First-principles data

[DFT-LDA] MgNi2P2(100) surface (No. 139), 5.7 Å thick film: computed energy gap = 0.00 eV
[HSE06 hybrid DFT] ordered Cd0.5Zn1.5SnO4 (No. 166), neutral cadmium antisite on the zinc site, vs. pure elements, 28 atoms/cell (remark: doubtful: it includes the strain energy of another functional's geometry): E_f = 1.04 eV